Simulation summary

Within r2SCAN+D3(BJ)-ATM, SrCaHgF6 (space group Imm2) is found to have a calculated bandgap of 3.68 eV.